Calculated properties

Calculations on the reaction SbH3(g) → SbH2* + H* (dissociative adsorption) at the two atoms of one dimer (bare Ge and bare Ge) on H-terminated Si(001)-(2×1) except at the reaction site (cell cross-section 2.36 nm² parallel to the surface) with r2SCAN+rVV10 yield a d(Sb–Ge) at the TS (bond formed) of 3.15 Å, a d(H–Ge) at the TS (bond formed) of 1.67 Å, a TS bond length of the Sb–H bond that is cleaved of 2.00 Å and a minimum possible magnitude of the imaginary frequency at the saddle point of 93 cm⁻¹.